Calculated properties

| formula | symmetry | system | theory | remark | result |
|---|---|---|---|---|---|
| a Si dangling bond (backed by three C) with added H near the interface of SiO2 on 4H-SiC(11-20) | - | 0.8 Å into the 4H-SiC from interface 2 | HSE06 hybrid DFT | one site in one model; a lower structure may be missing; this method missed its lab check | passivation energy (negative if exothermic) relative to molecular H2, for EF at the 4H-SiC mid-gap -1.27 eV |
| gaseous RuCl(NH2) | - | name: amidochlororuthenium | ωB97M-V//ωB97X-D3(BJ) | - | anion relaxation energy (E_relaxed − E_neutral geometry) -0.07 eV |
| orthorhombic nickel monosilicide | Pnma, No. 62 | N at an interstitial site (N_i) | r2SCAN + defect scattering theory | not checked against measurements | orientationally averaged specific residual resistivity (dilute limit) 21.5 μΩ cm per at.%; specific residual resistivity along the a axis (dilute limit) 16.3 μΩ cm per at.%; residual resistivity increase per at.% of defects along [010], dilute limit 25.9 μΩ cm per at.%; c-axis residual resistivity per atomic percent in the dilute limit 22.3 μΩ cm per at.% |
| In0.5Ga0.5P grown pseudomorphically on GaAs(001) | - | Ga atom (bonded to 2 P at 2.39 Å and 2 As at 2.45 Å; 0.7 Å into the GaAs from the interface) in a stack | PBEsol ΔSCF on HSE06 geometries | atoms' shifts narrowly missed their lab check; one small model of the interface; the alloy is an ordered stand-in | Ga 2p core-level shift with respect to the mean binding energy in the GaAs interior 0.06 eV; initial-state shift ΔEB of the Ga 2p level relative to its mean in the interior of the GaAs 0.01 eV; Ga 2p binding-energy shift due to final-state effects (reference: average line inside the GaAs) 0.05 eV |
| clean RuAl(110) slab | - | Ru atom (in C14H17Ru; bonded to 8 C, and to 2 Al and Ru of the surface) of reacted Ru(EtCp)2 (split into C14H17Ru (on Al and Ru) and H (on Ru)), 1.00 nm⁻² coverage | r2SCAN ΔSCF on r2SCAN+rVV10 geometries | its lab check passed, but had no case like this; other products may be lower; less sure for a transition metal in a compound | Ru 3d5/2 CLS relative to the substrate component 1.35 eV; Ru 3d5/2 initial-state shift vs. the substrate line 1.19 eV; Ru 3d5/2 core-level shift from the substrate line (final-state part only) 0.16 eV |
| a-InGaZnO4 obtained at a quenching rate of 3 K ps⁻¹ | - | Ga atom (bonded to 5 O; 3.91 Å from the defect) at interstitial H (charge -1; as H on metal; nearest metals Zn at 1.7 Å, Zn at 1.9 Å, In at 2.2 Å, Ga at 2.7 Å and Ga at 3.1 Å) | r2SCAN meta-GGA | not checked against measurements; a learned potential made the glass; usually not the lowest form at this charge; includes a lasting rearrangement of the glass; without the cell's charged background, about 0.2 eV higher per unit of positive charge; with the core hole its sign may differ | initial-state chemical shift of the Ga 1s binding energy from its mean in the defect-free film 0.13 eV; initial-state Ga 1s core-level binding energy shift relative to the same atom in the defect-free structure 0.15 eV |
| bare Ru(0001) slab | - | surface Ru atom (bonded to 9 Ru, and to C of the adsorbate; level with the adsorbate-free surface's top heavy atom; one of 4 alike) beside reacted Cr(CO)6 (split into C4CrO4 (on Ru) and 2 × CO (on Ru)), 0.99 nm⁻² coverage | r2SCAN ΔSCF on r2SCAN+rVV10 geometries | its lab check passed, but had no case like this; other products may be lower | Ru 3d5/2 XPS peak position on a Fermi-referenced binding-energy scale calibrated with one measured line 279.60 eV; Ru 3d5/2 CLS relative to the substrate component -0.39 eV; Ru 3d5/2 initial-state shift vs. the substrate line -0.35 eV; Ru 3d5/2 core-level shift from the substrate line (final-state part only) -0.04 eV |
| gas-phase formation of WHCl5 and SiCl(CH3)3 from WCl6 and SiH(CH3)3 via ligand exchange | - | - | CCSD(T)//ωB97X-D3(BJ) | not checked against measurements | 298 K reaction enthalpy -35.9 kJ mol⁻¹ |